DFT results

[r²SCAN] amorphous phase of In-Ga-Zn-O with 1:3:2 cation stoichiometry, Ga atom (bonded to 4 O; 3.65 Å from the defect) at interstitial H (charge -1; as a hydroxyl; nearest metals Zn at 2.7 Å, Ga at 2.7 Å, Ga at 2.9 Å, In at 2.9 Å and Ga at 3.2 Å) (remark: such values missed their lab check; a learned potential made the glass; metals trap two of the electrons, and in HSE06 such forms are almost never as stable as charge +1): quadrupole coupling C_Q of ⁷¹Ga = 19.6 MHz, field-gradient asymmetry η = 0.89
[r²SCAN] amorphous form of Ga2O3, Ga atom (bonded to 5 O; 2.79 Å from the defect) at interstitial H (charge +1; as a hydroxyl; nearest metals Ga at 2.4 Å, Ga at 2.5 Å, Ga at 2.8 Å, Ga at 3.0 Å and Ga at 3.1 Å) (remark: such values missed their lab check; a learned potential made the glass; includes a lasting rearrangement of the glass): quadrupole coupling C_Q of ⁷¹Ga = -16.3 MHz, field-gradient asymmetry η = 0.70
[r2SCAN with semicore states] amorphous phase of In-Ga-Zn-O with 1:1:2 cation stoichiometry, Ga atom (bonded to 4 O at 1.82 to 1.90 Å), melt-quench model no. 8, without defects (remark: such values missed their lab check; a learned potential made the glass): quadrupole coupling C_Q of ⁷¹Ga = 11.1 MHz
[r2SCAN with semicore states] amorphous phase of In-Ga-Zn-O with 1:2:1 cation stoichiometry, Ga atom (bonded to 4 O at 1.80 to 1.85 Å), melt-quench model no. 5, without defects (remark: such values missed their lab check; a learned potential made the glass; the sign means little, as η is near 1): quadrupole coupling C_Q of ⁷¹Ga = 7.3 MHz
[LAK on r2SCAN geometries] amorphous InGaO_x (In/Ga = 1/2), Ga atom (bonded to 5 O; to 6 O without the defect; 2.10 Å from the defect) at an O vacancy (charge 0; the missing O was bonded to 2 In and 2 Ga; nearest metals In at 1.8 Å, Ga at 2.1 Å, Ga at 2.1 Å, In at 2.6 Å and Ga at 3.3 Å) (remark: such values missed their lab check; a learned potential made the glass): quadrupole coupling C_Q of ⁷¹Ga = -20.5 MHz
[r2SCAN with semicore states] amorphous GaZnO_x (Ga/Zn = 2/1), Ga atom (bonded to 4 O at 1.82 to 1.90 Å), melt-quench model no. 6, without defects (remark: such values missed their lab check; a learned potential made the glass): quadrupole coupling C_Q of ⁷¹Ga = -17.5 MHz
[LAK on r2SCAN geometries] amorphous GaZnO_x (Ga/Zn = 5/1), Ga atom (bonded to 4 O; 2.70 Å from the defect) at an O vacancy with one H 2.9 Å away (charge -1; as H on metal; the missing O was bonded to 3 Ga; the metals nearest to the vacant site are Ga at 1.6 Å, Ga at 1.6 Å, Ga at 2.1 Å, Ga at 3.4 Å and Ga at 3.4 Å) (remark: such values missed their lab check; a learned potential made the glass; metals trap two of the electrons; the sign means little, as η is near 1): quadrupole coupling C_Q of ⁷¹Ga = -28.6 MHz
[LAK on r2SCAN geometries] amorphous phase of In-Ga-Zn-O with 1:4:1 cation stoichiometry, Ga atom (neighbours O at 1.87, 1.88, 1.94 and 2.22 Å; H at 1.73 Å; nearest metal Zn at 2.99 Å; 1.73 Å from the defect) at an O vacancy holding two H (charge +2; as one H on metal and a hydroxyl; the missing O was bonded to 1 In, 1 Ga and 1 Zn; nearest metals Ga at 2.0 Å, In at 2.2 Å, Zn at 2.2 Å, Ga at 3.2 Å and Ga at 3.8 Å) (remark: such values missed their lab check; a learned potential made the glass): quadrupole coupling C_Q of ⁷¹Ga = -20.9 MHz, field-gradient asymmetry η = 0.86
[r2SCAN with semicore states] amorphous InGaO_x (In/Ga = 3/1), Ga atom (bonded to 5 O at 1.88 to 2.04 Å), melt-quench model no. 6, without defects (remark: such values missed their lab check; a learned potential made the glass): quadrupole coupling C_Q of ⁷¹Ga = 9.2 MHz
[r²SCAN] amorphous phase of In-Ga-Zn-O with 2:3:1 cation stoichiometry, Ga atom (with a share of the trapped electrons; neighbours O at 1.87, 1.89 and 1.90 Å; nearest metal Ga at 2.60 Å; 1.55 Å from the defect) at an O vacancy with one H 2.1 Å away (charge -1; as H on metal; the missing O was bonded to 1 In and 2 Ga; the metals nearest to the vacant site are Ga at 1.6 Å, Ga at 1.6 Å, In at 2.3 Å, Ga at 3.5 Å and Ga at 3.8 Å) (remark: such values missed their lab check; a learned potential made the glass; metals trap two of the electrons, and in HSE06 such forms are almost never as stable as charge +1): quadrupole coupling C_Q of ⁷¹Ga = -7.3 MHz, field-gradient asymmetry η = 0.63
[r²SCAN] amorphous phase of In-Ga-Zn-O with 2:1:1 cation stoichiometry, Ga atom (with a share of the trapped electrons; neighbours O at 1.96, 2.00, 2.03 and 2.22 Å; nearest metal Ga at 2.48 Å; 1.63 Å from the defect) at an O vacancy holding one H (charge -1; as H on metal; the missing O was bonded to 1 In, 2 Ga and 1 Zn; nearest metals Ga at 1.6 Å, Ga at 1.6 Å, Zn at 2.1 Å, In at 2.1 Å and In at 3.7 Å) (remark: such values missed their lab check; a learned potential made the glass; it may ionize in a larger cell; metals trap two of the electrons, and in HSE06 such forms are almost never as stable as charge +1): quadrupole coupling C_Q of ⁷¹Ga = 18.2 MHz, field-gradient asymmetry η = 0.56
[HSE06 on r2SCAN geometries] amorphous In-Ga oxide (In:Ga = 1:1), Ga atom (bonded to 4 O; to 5 O without the defect; 2.53 Å from the defect) at an O vacancy with one H 4.3 Å away (charge -1; as H on metal; the missing O was bonded to 1 In and 2 Ga; the metals nearest to the vacant site are Ga at 1.6 Å, Ga at 1.7 Å, In at 1.8 Å, Ga at 2.7 Å and Ga at 4.2 Å) (remark: such values missed their lab check; a learned potential made the glass; metals trap two of the electrons, and in HSE06 such forms are almost never as stable as charge +1): quadrupole coupling C_Q of ⁷¹Ga = -20.6 MHz
[HSE06 on r2SCAN geometries] amorphous InGaO_x (In/Ga = 1/5), Ga atom (bonded to 4 O; 3.30 Å from the defect) at interstitial H (charge +1; as a hydroxyl; nearest metals Ga at 2.3 Å, In at 2.6 Å, Ga at 2.7 Å, In at 2.9 Å and In at 2.9 Å) (remark: such values missed their lab check; a learned potential made the glass; the sign means little, as η is near 1): quadrupole coupling C_Q of ⁷¹Ga = 18.0 MHz
[r²SCAN] amorphous phase of In-Ga-Zn-O with 3:1:2 cation stoichiometry, Ga atom (bonded to 4 O; 2.96 Å from the defect) at an O vacancy holding one H (charge -1; as H on metal; the missing O was bonded to 1 In and 2 Zn; nearest metals Zn at 1.8 Å, In at 1.9 Å, Zn at 1.9 Å, In at 3.1 Å and Ga at 3.5 Å) (remark: such values missed their lab check; a learned potential made the glass; it may ionize in a larger cell; metals trap two of the electrons, and in HSE06 such forms are almost never as stable as charge +1): quadrupole coupling C_Q of ⁷¹Ga = 6.0 MHz, field-gradient asymmetry η = 0.66
[LAK on r2SCAN geometries] amorphous phase of In-Ga-Zn-O with 2:1:2 cation stoichiometry, Ga atom (bonded to 5 O; 3.07 Å from the defect) at an O vacancy (charge +2; the missing O was bonded to 2 In and 1 Zn; nearest metals In at 1.7 Å, In at 2.4 Å, Zn at 2.8 Å, Ga at 3.1 Å and Zn at 3.5 Å) (remark: such values missed their lab check; a learned potential made the glass; the sign means little, as η is near 1): quadrupole coupling C_Q of ⁷¹Ga = 15.0 MHz
[r²SCAN] amorphous GaZnO_x (Ga/Zn = 1/1), Ga atom (bonded to 4 O; 3.85 Å from the defect) at interstitial H (charge -1; as H on metal; nearest metals Zn at 1.6 Å, Zn at 1.8 Å, Ga at 3.1 Å, Ga at 3.1 Å and Zn at 3.3 Å) (remark: such values missed their lab check; a learned potential made the glass; usually not the lowest form at this charge; the sign means little, as η is near 1): quadrupole coupling C_Q of ⁷¹Ga = -7.3 MHz, field-gradient asymmetry η = 0.92
[HSE06 on r2SCAN geometries] amorphous phase of In-Ga-Zn-O with 2:1:3 cation stoichiometry, Ga atom (bonded to 4 O; 3.15 Å from the defect) at an O vacancy holding one H (charge -1; as H on metal; the missing O was bonded to 2 In, 1 Ga and 1 Zn; nearest metals In at 2.0 Å, In at 2.2 Å, Zn at 2.5 Å, Ga at 3.0 Å and Zn at 3.1 Å) (remark: such values missed their lab check; a learned potential made the glass; metals trap two of the electrons, and in HSE06 such forms are almost never as stable as charge +1): quadrupole coupling C_Q of ⁷¹Ga = 19.7 MHz
[r²SCAN] amorphous In-Ga-Zn oxide (In:Ga:Zn = 3:1:1), Ga atom (bonded to 4 O; 2.89 Å from the defect) at an O vacancy with one H 2.9 Å away (charge -1; as H on metal; the missing O was bonded to 2 In, 1 Ga and 1 Zn; the metals nearest to the vacant site are In at 1.4 Å, Ga at 1.7 Å, In at 2.5 Å, Zn at 2.5 Å and In at 3.6 Å) (remark: such values missed their lab check; a learned potential made the glass; metals trap two of the electrons, and in HSE06 such forms are almost never as stable as charge +1): quadrupole coupling C_Q of ⁷¹Ga = -20.0 MHz, field-gradient asymmetry η = 0.76
[HSE06 on r2SCAN geometries] amorphous In-Ga oxide (In:Ga = 2:1), Ga atom (with a share of the trapped electrons; neighbours O at 1.88, 1.90 and 1.94 Å; nearest metal Ga at 2.55 Å; 1.68 Å from the defect) at an O vacancy (charge 0; the missing O was bonded to 2 In and 2 Ga; nearest metals Ga at 1.6 Å, Ga at 1.7 Å, In at 2.6 Å, In at 2.8 Å and Ga at 3.4 Å) (remark: such values missed their lab check; a learned potential made the glass; includes a lasting rearrangement of the glass; the sign means little, as η is near 1): quadrupole coupling C_Q of ⁷¹Ga = 18.3 MHz, field-gradient asymmetry η = 0.99
[HSE06 on r2SCAN geometries] amorphous GaZnO_x (Ga/Zn = 1/2), Ga atom (with a share of the trapped electrons; neighbours O at 1.83, 1.91 and 1.91 Å; nearest metal Ga at 2.52 Å; 1.5 Å from the defect) at an O vacancy with one H 2.8 Å away (charge -1; as H on metal; the missing O was bonded to 3 Ga; the metals nearest to the vacant site are Ga at 1.5 Å, Ga at 1.6 Å, Ga at 2.5 Å, Zn at 3.3 Å and Zn at 3.7 Å) (remark: such values missed their lab check; a learned potential made the glass; metals trap two of the electrons, and in HSE06 such forms are almost never as stable as charge +1): quadrupole coupling C_Q of ⁷¹Ga = -27.0 MHz, field-gradient asymmetry η = 0.74